With r2SCAN+U, we obtain for Li3CuO3 (lithium copper oxide) (space group P4_2/mnm) a magnetic moment of 0.00 μB/atom.

Calculations on La2Sn2O7 (lanthanum tin oxide) (space group Fd-3m) with DD-RSH-CAM with spin-orbit coupling yield a calculated electronic band gap of 5.53 eV. As measured, it has an optical gap of 3.93 eV (cubic, hydrothermal powder, 13 nm crystallites, from absorption edge, UV-vis diffuse reflectance).

With r2SCAN, we obtain for Ir2AgGa (space group P4/mmm) a volume per atom of 14.8 Å³ per atom.

Calculations on Pd (space group Fm-3m) with r2SCAN yield a width of the photon-energy interval showing hyperbolic behaviour of 0.00 eV, a CIELAB chroma of 2, a lightness index L* of 87.3, a color coordinate a* of 2, a b* of 1 and a lowest plasma energy ħω_p over all polarisations of 7.42 eV.

Calculations on ZnCu2GeSeS3 (space group Cm) with HSE06 yield a calculated electronic band gap of 1.46 eV.

With RPBE against the same mixture relaxed again, we obtain for CaHgO2 (calcium mercury oxide) (space group R-3m) (compare: mixture) an energy above the competing-phase mixture (RPBE) of -133 meV per atom.

With r2SCAN, of the electrons alone, at long wavelengths, we obtain for C-type GaP3O9 (space group Cc) a birefringence of 0.016 and a real part of the refractive index of 1.625.

Calculations on a (112)-oriented surface of ZrNb2Pd9 intermetallic (space group I4/mmm) with r2SCAN yield a WF of 4.22 eV.

With r2SCAN+rVV10, we obtain for HgIn4Te3 (mercury indium telluride) (space group P2/c) a magnetic moment of 0.00 μB/atom.

With strained cells' stresses (r2SCAN+rVV10), we obtain for CaPb3Te4 (calcium lead telluride) (space group Cmmm) an AMSET input longitudinal modulus of 79 GPa.

Calculations on AuGeAs (space group C2) with G0W0 with spin-orbit coupling yield a calculated electronic band gap of 0.49 eV.

With r2SCAN with independent particles and HSE06's gap, we obtain for LiNbO3-type ZnSnO3 (space group R3c) a Vd of 29.2, a difference in optical absorption threshold between polarizations of 0.10 eV, a high-frequency dielectric constant ε∞ in the independent-particle approximation of 3.90, a theoretical maximum solar cell efficiency for a film 500 nm thick of 0.8 % and an absorption coefficient at 589 nm of 0.00 per μm.

With Boltzmann equation in the hybrid HSE06, we obtain for Sc3MoO6 (scandium molybdenum oxide) (space group R-3) (remark: without scattering by spins) a max/min LTC anisotropy at 300 K (DFT-HSE06 + BTE) of 1.03, a phonon thermal conductivity κph in the direction where it is lowest, from the Boltzmann equation with HSE06 at 300 K of 11.84 W/mK and an orientation-averaged phonon thermal conductivity at 300 K calculated with the HSE06 hybrid functional of 12.0 W/mK.

With r2SCAN, we obtain for Hf2Fe3Al intermetallic (space group R-3m) a volume per atom of 14.9 Å³ per atom.

Calculations on MgHfN2 (space group R-3m) with r2SCAN yield a heat of formation of -1.69 eV atom⁻¹.

With HSE06, we obtain for 3R-MoSe2 (space group R3m) a calculated direct gap Eg^dir of 1.92 eV. As measured, MoSe2 (2H, P63/mmc) has a smallest direct gap of 1.69 eV (single crystal, 77 K, A exciton series limit, E perpendicular to c, exciton absorption series).

Calculations on Ga5As3Te3 (space group Pmm2) with r2SCAN yield a ρ_calc of 5.43 g/cm³, a decomposition energy (negative if stable) of 19 meV per atom and a cohesive energy (E_coh) of 3.10 eV atom⁻¹.

With r2SCAN, we obtain for Er3Ni2Ga4 (space group P-6) an incompressibility of 100 GPa.

With r2SCAN, we obtain for AcSiSe3 (space group P21/c) a heat of formation of -1.51 eV atom⁻¹.

Calculations on Pb2B2O5 (space group P2_1/c) with r2SCAN+rVV10 yield a volume per atom of 13.7 Å³ per atom.

With the bands' velocities (r2SCAN, with PBEsol's spin-orbit correction), we obtain for LaHgAl intermetallic (space group C2/m) a r2SCAN plasma frequency of 2.62 eV.

With r2SCAN, we obtain for Sc2CuGa3 intermetallic (space group Pmm2) a heat of formation of -0.60 eV atom⁻¹.

Calculations on KGe (potassium germanide) (space group I4_1/acd) with Boltzmann equation in r2SCAN yield a proportion of κL due to wave-like phonon tunnelling at 300 K (Boltzmann equation, r2SCAN) of 35.53 %, a ratio of maximum to minimum directional lattice thermal conductivity at 300 K from the Boltzmann transport equation with the r2SCAN functional of 1.09, a 300 K lattice thermal conductivity (LTC) in the lowest-κ direction from r2SCAN Boltzmann transport calculations of 0.42 W/mK, a r2SCAN BTE mode-averaged phonon linewidth normalized by frequency at 300 K of 4.90 % and an orientation-averaged phonon thermal conductivity at 300 K from r²SCAN Boltzmann transport calculations of 0.44 W/mK.

With r2SCAN+U, we obtain for a (11-23)-oriented surface of Pd4Ta2O9 (palladium tantalum oxide) (space group P-3c1) (remark: perhaps lowered by a distortion) a surface energy σ of 0.82 J/m^2.